Computed values

RPBE on rescaled r2SCAN geometries gives an excess chlorine atom in a-TaN (in one cell, at the most stable site, with nearby atoms Ta 2.45, Ta 2.53, N 2.58, N 2.74, Ta 2.75, N 2.76, Ta 2.78 Å away, without zero-point energy) (remark: not checked against measurements; a learned potential made the glass) an incorporation energy per atom at the most stable site (Cl2 gas reference) of -0.39 eV.
r2SCAN+rVV10 gives the reaction Br* + H* → HBr(g) (recombinative desorption) at two neighbouring atoms of a step's edge (Ge-Br and Ge-H) on Si(001)-(2×1) with SB steps lacking rebonded edge atoms and H passivation away from the reaction site (4.73 nm² supercell) (remark: the saddle may be that of another motion) a ZPE contribution to the activation energy of -0.07 eV.
optB88-vdW//rev-vdW-DF2 predicts that the reaction IrF2* + H* → IrF* + HF* on Ir(211) precovered with 3.7 N per nm² (supercell area of 1.09 nm²) (remark: the same calculation in rev-vdW-DF2 missed its lab check on clean surfaces' barriers; an adsorbed state may be short-lived) has an Ea relative to separately adsorbed reactants of 0.17 eV.
rev-vdW-DF2//r2SCAN+rVV10 predicts that the etch step *NH + HF(g) → F (on 1 Ga) + *NH-H (HF splitting its H-F bond) on (10-10) face of GaN with one F adsorbed on each topmost Ga site and one H on each topmost N site (cell area 0.99 nm²) (remark: not checked against measurements) has a pre-reaction adsorption energy (negative = favorable) of -0.51 eV and an energy of the product state with respect to the non-interacting reactants of 0.89 eV.
HISS gives an oxygen–silicon divacancy (Va_O–Va_Si) in α-quartz SiO2 (net spin moment: 1 μB for charge +1, 0 μB for charge 0) (remark: one charge is never the lowest (negative U); such values missed their lab check) a vertical emission energy for recombination of a conduction band electron with the defect in charge state +1 of 4.95 eV and an optical ionization energy (vertical) for hole detrapping from charge +1 of 4.03 eV.
GGA-PBEsol predicts that the band of the N-H stretch of weakly hydrogen-bonded NH bonded to three Al (2 modes per cell) at the reacting site before the step N-H* + SiMe3(NMe2) → N-SiMe3* + HNMe2 on saturated AlN(10-10) with one Al–NH2 bond per topmost Al and one N–H bond per topmost N (0.9 nm² surface cell) has a mean internuclear distance r of the bonds taking part in the stretch of 1.044 Å.
ωB97M-V/SMD//B3LYP-D4 predicts that the breaking of the Si-N bond by H2F3⁻(aq) in SiN_x modeled as the cluster SiF3-NHSiH3 (with 3 extra explicit water molecules and 1 M etchant, via an associative route) (remark: this method missed its lab check) has an electronic energy of the reactant complex relative to the isolated reactants of -38.5 kJ mol⁻¹, an Eel(TS1) − Eel(separated reactants) for Si–F bond formation with H transfer of -31.3 kJ mol⁻¹, an electronic energy of adduct IM1 with respect to the separated reactants of -91.2 kJ mol⁻¹, a TS2 electronic energy (H transfer, vs. free reactants) of -65.9 kJ mol⁻¹, an E_elec rel. to isolated reactants (2nd intermediate, adduct) of -93.3 kJ mol⁻¹ and an electronic energy of the third transition state (formation of the Si–O bond) with respect to the isolated reactants of -78.7 kJ mol⁻¹.
HSE06-D3(BJ)//r2SCAN+rVV10 predicts that the reaction C2H2(g) → C2H2* (addition to dangling bonds; one C atom bonds to each site) at two neighbouring top atoms (bare Si and bare Si) on 4H-SiC (0001) surface with the remaining sites H-covered (0.98 nm² supercell) (remark: not checked against measurements; its electronic state is in doubt) has an overall reaction energy, from the separated reactants to the product of -4.68 eV.
r2SCAN+rVV10 gives the etch step ClF3(g) → ClF2 (near the surface, with no covalent bond to it) + F (on 1 S), where the ClF2 is held as an anion (ClF3 breaking its Cl-F bond) on monolayer WS2 (cell area 1.39 nm²) (remark: so low a frequency is only rough) a lower bound on the magnitude of the TS imaginary frequency of 169 cm-1.
PBEsol + non-self-consistent spin-orbit coupling on rescaled r2SCAN geometries predicts that a free-standing 1.19 nm thick (101) film of WSi2 [I4/mmm] (12 atomic layers, both faces Si-terminated and cut 0.99 Å above the next W layer, 300 K, current along [1-1-1]) (remark: not checked against measurements) has a conductance per unit width in the ballistic limit (Fermi energy shifted by -0.2 eV) of 7.33 G₀/nm, a conductance per unit width in the ballistic limit (Fermi energy shifted by -0.1 eV) of 6.73 G₀/nm, a conductance per unit width in the ballistic limit (Fermi energy shifted by +0.1 eV) of 5.41 G₀/nm and a conductance per unit width in the ballistic limit (Fermi energy shifted by +0.2 eV) of 4.69 G₀/nm.
rev-vdW-DF2 on r2SCAN+rVV10 geometries gives isolated Ca atom on defective free-standing ML 1H-MoS2 (one V_S, upper S sublayer) (remark: the same calculation in r2SCAN+rVV10 missed its lab check; an electronic state is unsure) a relative energy of the permeation transition state (reference: isolated atom) of 3.56 eV and a transition-state energy for passing through the sheet, relative to an adatom on the pristine sheet of 4.91 eV.
ωB97M-V/SMD//B3LYP-D4 predicts that the first intermediate in the aqueous cleavage of the W-O bond of WO2(OH)-OWO2OH (a cluster model of WO3) by two HF (3 further explicit waters, etchant at 1 mol/L, its parts already together, a path on which the metal first binds the new group; at this point: with the bond whole and a new group other than water on the metal) has a Wiberg bond index of the W–O bond to the leaving group of 0.66, an intrinsic atomic orbital (IAO) charge on the W center of 2.10 e, an IAO-derived partial atomic charge on the O being displaced of -0.81 e and a new-bond W–F Wiberg index of 0.61.
RPBE//rev-vdW-DF2 predicts that the reaction CHCHC* → CCHC* + H* on Ru(0001) (remark: not checked against measurements) has an energy of reaction with all species adsorbed separately of 0.14 eV.
PBE0-D3(BJ)/SMD//B3LYP-D4 with no outer waters gives the aqueous conversion of [Cu(C3H2O4)(H2O)2]⁻ (T-shaped, singlet, ligand bound by 1 carboxyl O) to [Cu(C3H2O4)(H2O)]⁻ (T-shaped, singlet, ligand bound by 2 carboxyl O) (balanced by liquid water; ligand, in any protonation state: malonate) (remark: not checked against measurements) a standard ΔG at 25 °C of -12.1 kJ mol⁻¹.
LAK on r2SCAN geometries gives a Zn atom (bonded to 5 O; 3.85 Å from the defect) at an O vacancy (charge +2; the missing O was bonded to 1 In, 1 Ga and 1 Zn; nearest metals Zn at 2.3 Å, Ga at 2.7 Å, In at 3.0 Å, In at 3.1 Å and Ga at 3.4 Å) in amorphous In-Ga-Zn oxide (In:Ga:Zn = 2:1:2) (remark: such values missed their lab check; a learned potential made the glass) a ⁶⁷Zn NMR quadrupolar coupling parameter C_Q of -22.9 MHz.
HSE06 on r2SCAN geometries predicts that an In atom (with a share of the trapped electrons; neighbours O at 2.13, 2.14 and 2.19 Å; nearest metal In at 3.00 Å; 2.39 Å from the defect) at interstitial H (charge -1; as a hydroxyl; nearest metals In at 2.4 Å, In at 2.5 Å, In at 2.6 Å, In at 2.7 Å and In at 2.9 Å) in amorphous In-Ga-Zn-O (In:Ga:Zn = 10:1:1) (remark: such values missed their lab check, which had only other elements; a learned potential made the glass; the structure isn't a minimum in HSE06; it may ionize in a larger cell; metals trap two of the electrons, and in HSE06 such forms are almost never as stable as charge +1; includes a lasting rearrangement of the glass; the sign means little, as η is near 1) has a nuclear quadrupole interaction constant C_Q(¹¹⁵In) of 297 MHz and a η (EFG) of 0.94.
a collision-limit estimate on ωB97M-V//PBE0-D3(BJ) predicts that the gas-phase reaction Ba(OH)2 → Ba(OH) + OH (remark: not checked against measurements) has a common logarithm of an upper bound on the high-pressure-limit rate constant in s⁻¹ at 200 °C of -32.8, a common logarithm of an upper bound on the high-pressure-limit rate constant in s⁻¹ at 300 °C of -24.2 and a common logarithm of an upper bound on the high-pressure-limit rate constant in s⁻¹ at 400 °C of -18.1.
PBEsol on HSE06+D3(BJ) geometries predicts that an O dangling bond (backed by two Hf) (charge -1; 1.2 Å into the amorphous HfO2 from the interface; nearest its centre are O at 0.0 Å, Hf at 1.9 Å and Hf at 2.0 Å) in a stack of single-layer MoS2 with an amorphous HfO2 overlayer (remark: atoms' shifts narrowly missed their lab check; one small model of the interface) has a defect-induced S 2p core-level binding-energy shift without final-state effects, for an individual atom 3.1 Å from the defect centre of -0.19 eV, a defect-induced O 1s core-level binding-energy shift without final-state effects, for an individual atom 3.2 Å from the defect centre of -0.21 eV, a defect-induced O 1s core-level binding-energy shift without final-state effects, for an individual atom 3.3 Å from the defect centre of -0.25 eV, a defect-induced S 2p core-level binding-energy shift without final-state effects, for an individual atom 3.3 Å from the defect centre of -0.10 eV, a defect-induced S 2p core-level binding-energy shift without final-state effects, for an individual atom 3.4 Å from the defect centre of -0.11 eV and a defect-induced O 1s core-level binding-energy shift without final-state effects, for an individual atom 3.4 Å from the defect centre of -0.02 eV.
transition-state theory on optB88-vdW//r2SCAN+rVV10 gives the reaction BuSH → SBu* + H* (by S-H scission; BuSH = butanethiol) on a-HfO2 with a surface OH coverage of 6.7 per nm² (in-plane cell area 1.19 nm², pressure of the gas 10 Pa) (remark: r2SCAN+rVV10 missed its lab check on sticking probabilities; one patch of a glass that a learned potential made; with estimated vibrations) a log10 of the rate constant from the adsorbed state in s⁻¹ at 250 °C of 10.2.
HSE06 on r2SCAN geometries predicts that an In atom (bonded to 6 O; to 5 O without the defect; 2.55 Å from the defect) at interstitial H (charge -1; as a hydroxyl; nearest metals Zn at 2.3 Å, Zn at 2.4 Å, In at 2.5 Å, Zn at 2.8 Å and Zn at 3.1 Å) in amorphous In-Ga-Zn oxide (In:Ga:Zn = 1:1:2) (remark: such values missed their lab check, which had only other elements; a learned potential made the glass; metals trap two of the electrons, and in HSE06 such forms are almost never as stable as charge +1) has a nuclear quadrupole interaction constant C_Q(¹¹⁵In) of -133 MHz.
r2SCAN on r2SCAN+rVV10 geometries predicts that a C atom (bonded to 3 H and Si; one of 3 alike) of intact adsorbed SiMe3(NMe2) on bare GaAs(110) (coverage 0.74 per nm²) has a C Bader charge (ground state) of -0.74 e, a net Bader charge of the core-ionized carbon atom, core-hole charge included of -1.44 e, a Bader electrons gained by the adsorbate upon core-hole creation (overestimates the charge transfer) of 0.13 and a spread of initial-state C 1s binding-energy shifts over like sites (maximum minus minimum) of 0.21 eV.
ωB97M-V//ωB97X-D3(BJ) gives the gas-phase dissociative electron attachment e⁻ + InH(OMe) → InH + OCH3⁻ (remark: not checked against measurements) a thermochemical threshold at 0 K of 0.30 eV.
ωB97M-V//r2SCAN+rVV10 gives SiMe2(NMe2)2 adsorbed on bare β-Ga2O3(010) (coverage 0.73 per nm², reacted: split into SiC4H12N (on Ga and O) and C2H6N (on Ga), 1 Si-N bond opened) (remark: not checked against measurements; the surface is metastable, as it has a lower form; other products may be lower) an E_ads for reactive adsorption from the gas phase (negative if exothermic) of -4.28 eV.
HSE06-D3(BJ)//r2SCAN+rVV10 with a ωB97M-V cluster correction predicts that the reaction SiH3CH3(g) → SiH2CH3* + H* (dissociative adsorption) at the two atoms of one dimer (bare Si and bare Si) on otherwise Cl-terminated Si(001)-(2×1) (2.36 nm² supercell) (remark: r2SCAN+rVV10 missed its lab check on barriers) has an activation energy from the adsorbed state of 0.42 eV, an ETS relative to separated reactants of -0.43 eV and a ΔE‡_rev of 2.12 eV.
r²SCAN predicts that Li3Pd [Fm-3m] (r2SCAN structure) has a Sharvin conductance per unit area through the (001) plane of 0.594 ×10¹⁵ S/m², a Sharvin conductance per unit area through the (110) plane of 0.547 ×10¹⁵ S/m² and a Sharvin conductance per unit area through the (111) plane of 0.585 ×10¹⁵ S/m².
LAK + Landauer transport predicts that asymmetric Σ23 high-angle grain boundary of bcc Mo, (5 -14 3)/(-5 -13 6), 40.5°, hosting an O interstitial (site 17 of 86, sorted from most to least stable with an ML potential, 0.66 solute atoms nm⁻²) (remark: the same calculation in r2SCAN missed its lab check on pure metals' clean boundaries) has an increase in resistance-area product over the clean boundary of 0.048 fΩ m², a resistance-area product of 1.02 fΩ m², a ⟨R⟩ for electrons impinging from the (5 -14 3) grain of 54.9 %, a ⟨R⟩ for electrons impinging from the (-5 -13 6) grain of 54.2 % and a Landauer conductance per unit area of 0.5330 ×10¹⁵ S/m².
LAK + Landauer transport predicts that F solute at the Σ9 (221)[1-10] STGB in fcc Rh (Rh-site substitution, solute areal density 1.15 nm⁻²) (remark: the same calculation in r2SCAN missed its lab check on pure metals' clean boundaries; may not be converged) has an increase in resistance-area product over the clean boundary of 0.028 fΩ m², a resistance-area product of 0.424 fΩ m², an average reflection probability R of 49.1 % and a Landauer conductance per unit area of 1.157 ×10¹⁵ S/m².
HSE06 on r2SCAN geometries predicts that an O atom (bonded to 1 In, 1 Ga and 1 Zn at 1.85 to 2.01 Å) in InGaZnO4 (amorphous, low density, 5.24 g/cm³) (undefected host, quenched structure no. 6) (remark: such values missed their lab check; a learned potential made the glass) has a ¹⁷O C_Q of 5.18 MHz.
LDA predicts that Hf0.5Zr0.5O2:Sc (Pca2₁, 6.25% cation-site substitution, 1.56% of O sites vacant for charge balance) ((001) film, +1% biaxial strain, Hf15Zr15Sc2O63 SQS cell, homogeneous polarization switching with polar and spacer layers interchanged) (remark: not checked against measurements) has an energy barrier for polarization reversal of 39.7 meV per formula unit, an end-point energy difference of the switching path (final minus initial) at fixed dopant arrangement of 11.6 meV per formula unit and a spontaneous polarization Ps (half the switched charge along c) of 49.9 μC/cm².
PBE0-D3(BJ)//ωB97X-D3(BJ) gives the gas-phase dissociation InMe(iBu) → In(iBu) + CH3 (remark: not checked against measurements) a dissociation energy at 0 K of 1.17 eV.
B2GP-PLYP-D3(BJ)//ωB97X-D3(BJ) predicts that the gas-phase dissociative electron attachment e⁻ + SeH(NH2) → Se(NH2)⁻ + H (remark: not checked against measurements) has a thermochemical threshold at 0 K of 1.40 eV.
transition-state theory on optB88-vdW//r2SCAN+rVV10 gives HfCl4 adsorbed on a full inhibitor layer of butanal (bound by butanal + H* → C4H9O*; 3.0 per nm²) on hydroxylated monoclinic ZrO2 (-111) surface with a bridging OH density of 4.5 nm⁻² (in-plane cell area 1.33 nm², pressure of the gas 10 Pa) (remark: not checked against measurements; with estimated vibrations) a log10 of the equilibrium fractional coverage by the intact molecule at 250 °C, ignoring reactions of -0.6.